Computed values

Q: What does PBEsol give for Pb4Sn3Se7 (R3m) (remark: doubtful: it includes the strain energy of another functional's geometry)?
A: The energy relative to the R-3m order with 43% unlike pairs is -0.669 meV/atom.